Computed values

NaY2AgS4 [Imma]
functional: r²SCAN
volume: 22.1 Å³/atom

Ag2Au3Mg [No. 65]
functional: r²SCAN
volume: 17.3 Å³/atom

Li2NaO6Rh3 [No. 12]
functional: r²SCAN
volume: 9.9 Å³/atom

Cu2IrSc6 [No. 71]
functional: r²SCAN
volume: 19.4 Å³/atom

CuGdRbTe3 [No. 63]
functional: r²SCAN+rVV10
volume: 32.7 Å³/atom

AgS4Ti2 [No. 12]
functional: r²SCAN
volume: 19.1 Å³/atom

Ac2NpO5 [No. 15]
functional: r²SCAN+U
volume: 17.8 Å³/atom

Y3MnGaS7 [P63]
functional: r²SCAN
volume: 20.8 Å³/atom